## MnFeCo [P3̄m1]
r2SCAN results
net spin moment: 0.00 μB per atom

## TiGe₃ [C2/c]
r2SCAN results
net spin moment: 0.00 μB per atom

## Ga₂SnVO₄ [P1]
r2SCAN+U+rVV10 results
theoretical energy band gap: 0.00 eV

## PNF₂ [Cmc2₁]
r2SCAN+rVV10 results
bulk modulus B_0: 18 GPa

## Na2CoP2O7 [P-421m]
r2SCAN+U+rVV10 results
density ρ: 3.09 g cm⁻³
decomposition energy ΔE_d (compound minus competing phases): 14 meV atom⁻¹

## Zn₄O₂NF [P2₁/m]
HSE06 results
theoretical energy band gap: 2.34 eV

## Al₂Zr₃P₈O₂₄F₁₀ [P1̄]
r2SCAN+rVV10 results
theoretical energy band gap: 5.09 eV

## MnSc₂HfSe₆ [P6₃/mcm]
r2SCAN+rVV10 results
density ρ: 5.58 g cm⁻³
decomposition energy ΔE_d (compound minus competing phases): 164 meV atom⁻¹
cohesive energy: 4.95 eV per atom
DOS at the Fermi level: 0.19 per eV per atom

## ordered Cs₀.₂₅Na₁.₇₅S₅(111) surface [Pm]
r2SCAN results
remark: perhaps lowered by a distortion
specific surface energy: 0.19 J/m²

## CuWNO₆ [P1]
r2SCAN+rVV10 results
average volume per atom: 11.5 Å^3/atom

## Fe₂MoO₆ [P6₃/mmc]
r2SCAN+U results
energy lowering from the most stable collinear to a spiral spin structure: 10.0 meV per magnetic atom
spin-spiral rotation angle per unit length: 362 ° per nm
spin-spiral period: 10 angstrom
spin-spiral turn angle between the closest neighbors that turn, measured from collinear alignment: 61 deg

## CsFeSe2 [C2/m]
r2SCAN+rVV10 results
average volume per atom: 31.0 Å^3/atom

## Cu2Zn3O4 [I-42m]
r2SCAN results
average volume per atom: 12.1 Å^3/atom

## Ti₃AlP₄ [P6₃/mmc]
r2SCAN+rVV10 results
formation enthalpy: -0.97 eV per atom

## Mn₂Co₂Al₃(110) surface [I4/mmm]
r2SCAN results
vacuum work function: 4.69 eV

## CsZr₂F₉ [I4̄2m]
r2SCAN+rVV10 results
theoretical minimum direct band gap: 6.98 eV

## Fe3ScO6 [C2/c]
HSE06 results
theoretical energy band gap: 3.33 eV

## Cr₅CoGa₃ [I4mm]
r2SCAN results
formation enthalpy: -0.07 eV per atom

## Ga₂O₃ [C2/c]
r2SCAN results
formation enthalpy: -2.08 eV per atom
observed: Ga2O3 (C2/m): formation enthalpy = -1080 kJ/mol (298 K)

## SrZrNSF [Pmmn]
HSE06 results
theoretical minimum direct band gap: 2.78 eV
bandgap calculated with spin–orbit coupling (SOC): 2.78 eV

## Ba2La3Ti2Nb2O15 [P-3c1]
r2SCAN results
remark: the magnetic order is undecided
max. atomic moment: 0.33 Bohr magnetons
magnetisation μ_0M: 0.04 T
Fermi-level spin polarization magnitude: 100 %
ferromagnetic stabilization energy relative to the lowest competing magnetic order: 0.0 meV per magnetic atom

## BeMnF6 [C2]
r2SCAN results
bulk modulus B_0: 33 GPa

## Sn2GeAs4 [P-1]
r2SCAN+rVV10 results
net spin moment: 0.00 μB per atom

## LaBiZnO4 [P-421m]
r2SCAN+rVV10 results
density ρ: 7.44 g cm⁻³
decomposition energy ΔE_d (compound minus competing phases): 70 meV atom⁻¹
cohesive energy: 5.09 eV per atom

## ordered Hg₀.₅Zn₀.₅F₂ [C2/c]
r2SCAN results
average volume per atom: 13.0 Å^3/atom

## BaZrSe3 [Pnma]
an optimally tuned hybrid (PBE-based) results
SR exact-exchange weight from optimal tuning: 33.4 %
WF spread Ω for the orbital used to tune the hybrid: 2.95 Å²

## KCN [P6₃mc]
r2SCAN results
average volume per atom: 30.9 Å^3/atom

## Ta₂MoN [Pmn2₁]
r2SCAN results
formation enthalpy: -0.70 eV per atom

## MnIr3 [P63/mmc]
r2SCAN results
density ρ: 18.88 g cm⁻³
decomposition energy ΔE_d (compound minus competing phases): 54 meV atom⁻¹
cohesive energy: 6.35 eV per atom
DOS at the Fermi level: 0.95 per eV per atom

## MgFe3AlZrO9 [P3c1]
r2SCAN results
modulus of rigidity: 73 GPa
Young's modulus E: 194 GPa

## Cs₄Ag₂Ca₂F₁₁ [P4mm]
HSE06 results
theoretical energy band gap: 1.90 eV

## FeNi₂(051) surface [Immm]
r2SCAN results
specific surface energy: 2.44 J/m²